Computed values

[r2SCAN+rVV10] otherwise H-saturated Si(110) surface, band of the Si-H stretch of SiH bonded to three Si (mixed with the Ge-H stretch of GeH3 bonded to Si; 2 modes per cell) at the reacting site before the step GeH3* → GeH* + H2(g) (at two bonded surface atoms (Si-GeH3 and Si-H)), 1.3 nm² cell: ω_harm (intensity-weighted mean) = 2155 cm⁻¹, anharmonic wavenumber ν̃_anh (Morse approximation) = 2077 cm⁻¹, harmonic frequency with H replaced by D = 1540 cm⁻¹
[DFT (PBEsol)] hydroxylated α-Al2O3(0001) (15.3 bridging OH/nm²), band of the O-H stretch of hydrogen-bonded OH bonded to two Al (one mode per cell) at the reacting site before the step O-H* + SiMe3(NMe2) → O-SiMe3* + HNMe2, 1.4 nm² cell (remark: such values missed their lab check in r2SCAN+rVV10): harmonic frequency ω = 3403 cm⁻¹
[DFT (PBEsol)] OH-terminated α-cristobalite SiO2(101) with 4.9 single Si-OH groups per nm², band of the torsion of OH bonded to Si (one mode per cell) at the reacting site after the step O-H* + Si(nPr)(OMe)3 → O-Si(nPr)(OMe)2* + MeOH, 1.6 nm² cell (remark: such values missed their lab check in r2SCAN+rVV10; the product may have lower forms): harmonic frequency ω = 904 cm⁻¹
[rev-vdW-DF2] (-111) facet of monoclinic HfO2 hydroxylated to 2.3 terminal and 2.3 bridging OH sites per nm², band of the bend of CH bonded to two C (mixed with the bend of OH bonded to two Hf; the 8th highest in wavenumber of 9 such; one mode per cell) at the reacting site after the step OH* + aniline → NHPh* + H2O, 1.3 nm² cell (remark: such values missed their lab check in r2SCAN+rVV10; the product may have lower forms): harmonic frequency ω = 836 cm⁻¹
[RPBE at r2SCAN's lattice] 4H-silicon carbide, C_{i}-P_{C} complex, 4H polytype, charge -1, C1 symmetry, local vibrational mode: the highest of 2, an asymmetric C-C-Si stretch: harmonic frequency ω = 1328 cm⁻¹
[DFT (PBEsol)] (0001) face of beta-Si3N4 carrying 6.0 NH2 sites and 6.0 NH sites per nm², band of the antisymmetric N-H stretch of weakly hydrogen-bonded NH2 bonded to Si (one mode per cell) at the reacting site after the step N-H* + SiMe3Cl → N-SiMe2Cl* + CH4, 1.5 nm² cell (remark: such values missed their lab check in r2SCAN+rVV10; the product may have lower forms): harmonic frequency ω = 3457 cm⁻¹
[r2SCAN+rVV10] Ge(100)-(2×1) with the dangling bond of each dimer atom saturated by H, gain peak (mostly the rock of CH3 bonded to N; the 3rd highest in wavenumber of 3 such) in the infrared difference spectrum (after less before, reacting groups only, field normal to the surface, 20 cm-1 line width) of the step Ge-H* + Hf(NMe2)4 → Ge-Hf(NMe2)3* + HNMe2, 1.3 nm² cell (remark: the product may have lower forms): harmonic frequency ω = 1080 cm⁻¹